Computed values

ordered Sn₀.₅Si₀.₅O₂(100) [No. 4], 9.3 Å film by MACE-MPA-0 (machine-learned potential) -> surface energy 0.33 J/m2